crystal & space group & lab value & functional & remark & formation energy per atom [eV/atom] \\
\hline
InGa3Al3P7 & No. 160 & - & DFT (PBEsol) & - & -0.4 \\
HfW4VN6 & No. 156 & - & DFT (PBEsol) & not the ground state; doubtful & -0.5 \\
PbSn3TeSe3 & No. 38 & - & SG4 & - & -0.4 \\
MgIn2SnN4 & No. 121 & - & r2SCAN meta-GGA & - & -0.3 \\
CaPdAgGa & No. 160 & - & PET-OMAD-S (machine-learned potential) & - & -0.5 \\
Ag2GaO4 & No. 88 & - & r2SCAN meta-GGA & - & -0.6 \\
Zr2In & P63/mmc & - & vdW-DF-cx & - & -0.3 \\
HgGaAlTe2SSe & P1 & - & DFT (PBEsol) & - & -0.5 \\
Sc2SnSe2S2 & Cm & - & PET-OMat-S (machine-learned potential) & - & -1.4 \\
HP3-SiS2 & - & SiS2 (Ibam): formation enthalpy -250.6 kJ/mol (298 K) & RPA@r2SCAN & - & -0.9 \\
La2AsSe & No. 123 & - & r2SCAN meta-GGA & - & -2.1 \\
MgSnO3 & No. 155 & - & r2SCAN meta-GGA & - & -2.3 \\
V5Mo & No. 65 & - & PET-OMat-S (machine-learned potential) & - & 0.0 \\
Ti2GeN & No. 166 & - & r2SCAN meta-GGA & - & -1.2 \\
ZrSnSe4 & No. 12 & - & optB86b-vdW & doubtful: it includes the strain energy of another functional's geometry & -0.8 \\
W2O2IBr3 & No. 1 & - & r2SCAN meta-GGA & doubtful: it includes the strain energy of another functional's geometry & -1.2 \\
ReTe2 & No. 194 & - & rVV10 & - & 0.3 \\
Pb2MgSnSe4 & No. 10 & - & r2SCAN meta-GGA & - & -0.8 \\
WPd2In & No. 123 & - & PET-MAD-S 1.6 (machine-learned potential) & - & -0.1 \\
Ni2PdSn & No. 123 & - & PET-OMat-S (machine-learned potential) & - & -0.3 \\
Be2CdZnSe4 & No. 38 & - & r2SCAN meta-GGA & - & -0.8 \\
CaSiAs2 & No. 122 & - & HSE06 hybrid DFT & - & -0.7 \\
CuInSn & No. 11 & - & vdW-DF3-opt2 & doubtful: it includes the strain energy of another functional's geometry & 0.0 \\
W2GaSi3 & No. 99 & - & r2SCAN meta-GGA & - & -0.2 \\